Calculated properties

- amorphous SiO2 with 4.1 OH per nm², band of the antisymmetric Si-O stretch of OH bonded to Si (mixed with the bend of OH bonded to Si; one mode per cell) at the reacting site before the step O-H* + HfCl4 → O-HfCl3* + HCl, 1.5 nm² cell: rev-vdW-DF2 (remark: one small patch, and a learned potential made the glass) average length of the stretching bonds 1.624 Å